Li2MgBr4 [Cmmm] by DD-r²SCANH with spin-orbit coupling => computed energy band gap 7.25 eV
Ti$_{25}$WO$_{53}$ [C2] by r²SCAN+U => ΔH$_f$ -3.21 eV per atom
Li$_3$SF [Pm-3m] by DFT-r2SCAN => computed energy band gap 5.38 eV
CsLi$_{17}$Nb$_{18}$O$_{36}$ [P-3] by DFT-PBEsol => ΔH$_f$ -2.45 eV per atom
SrMgSn$_2$O$_6$ [P4$_2$/nmc] by DFT-r2SCAN => volumetric mass density 6.09 g/cc, energy above the lowest-energy combination of other phases 52 meV atom⁻¹, energy of cohesion 5.03 eV per atom
MnRuIrSi [F-43m] by DFT-r2SCAN => volumetric mass density 11.97 g/cc, energy above the lowest-energy combination of other phases 10 meV atom⁻¹, energy of cohesion 5.91 eV per atom, density of states at the Fermi level 0.36 per eV per atom
PaOI$_3$ [C2/m], (201) facet by r²SCAN+rVV10 (remark: perhaps lowered by a distortion) => specific surface energy 0.13 J m⁻²
Na2CaCu2GeSiSe6 [P1] by r²SCAN+rVV10 => volume per atom 23.7 Å^3/atom
KBa$_7$Bi$_3$Se$_3$ [R3] by DD-r²SCANH with spin-orbit coupling => E$_g$^dir − E$_g$ (DD-r2SCANH) 0.00 eV
Sr$_3$Y$_8$CuF$_{32}$ [P1] by DFT-r2SCAN (remark: the magnetic order is undecided) => magnetic moment per atom 0.02 Bohr magnetons per atom
Mn$_2$WSi [Fm-3m], (211) facet, spin-paired calculation by DFT-r2SCAN => WF 4.29 eV
BaSnAs$_2$ [I4/mcm] by r²SCANh => computed minimum direct energy gap 1.42 eV, volumetric mass density 5.90 g/cc, energy above the lowest-energy combination of other phases 15 meV atom⁻¹
CaYSbTe [P4/mmm] by DFT-r2SCAN => computed energy band gap 0.00 eV
AgPb$_3$SiSe$_4$Br$_3$ [P6$_3$], (12-30) facet by DFT-r2SCAN (remark: perhaps lowered by a distortion) => specific surface energy 0.25 J m⁻²
CaCo$_3$As$_8$O$_{16}$ [P-4b2] by r²SCAN+U => volumetric mass density 4.23 g/cc, energy above the lowest-energy combination of other phases 75 meV atom⁻¹
indium gallium zinc oxide [R3m] by DFT-r2SCAN => computed energy band gap 1.77 eV [experimental value: ZnInGaO4 (R-3m): band gap 3.5 eV (single crystal)]
Tb6IrI10 [P-1, no. 2] by r²SCAN+rVV10 => volume per atom 37.1 Å^3/atom
ScZr$_2$Ga [P4/mmm] by DFT-r2SCAN => volume per atom 20.5 Å^3/atom
LiSbN2 [I41/amd] by DFT-HSE06 => computed energy band gap 1.98 eV
La$_2$MgO$_4$ [Cmce] by DFT-r2SCAN => ΔH$_f$ -3.44 eV per atom
calcium-ferrite-type CaGa$_2$O$_4$ [Pnma] by r²SCAN's harmonic phonons, and in part a learned potential's expansion of a structure that it relaxed and DFT didn't => band-gap ZPR with r2SCAN phonons -588 meV, E$_g$(300 K) − E$_g$(static) with r2SCAN phonons -715 meV, dE_g/dT near 300 K (r2SCAN phonons) -0.861 meV/K
HfTi$_2$Ni$_2$ [C2/m], N interstitial defect by DFT-r2SCAN => binding energy of a single interstitial N atom 4.49 eV, partial atomic volume of a single added N atom 1.6 Å³, net cell magnetic moment change ΔM for one added N atom 0.00 μB
La3YO6 [R-3] by DFT-HSE06 => computed energy band gap 5.38 eV
thallium antimony telluride [R-3m] by r²SCAN+rVV10 => bulk modulus K 36 GPa
HfZr3C4 [Pm-3m] by DFT-PBEsol => volumetric mass density 8.24 g/cc, energy above the lowest-energy combination of other phases 3 meV atom⁻¹, density of states at the Fermi level 0.15 per eV per atom
wurtzite beryllium telluride by DFT-HSE06 => magnetic moment per atom 0.00 Bohr magnetons per atom
LaC [I4/mmm] by r²SCAN+rVV10 => volume per atom 20.2 Å^3/atom
K$_2$Pb$_2$O$_3$ [I2$_1$3] by DFT-HSE06 => magnetic moment per atom 0.00 Bohr magnetons per atom
WRe$_3$Fe$_4$P$_4$ [Pmc2$_1$] by DFT-r2SCAN => ΔH$_f$ -0.27 eV per atom
Be$_4$Si$_3$BC$_3$N [R3m], H interstitial defect by the study of a defect (r²SCAN, against HSE06's band edges) => defect formation energy for a midgap Fermi level, minimized over the allowed atomic chemical potentials 2.18 eV
Cs$_2$Cd$_3$S$_4$ [C2] by DFT-r2SCAN => magnetic moment per atom 0.00 Bohr magnetons per atom
Sc$_3$Ti$_4$WN$_8$ [C2/m] by DFT-r2SCAN => ΔH$_f$ -1.82 eV per atom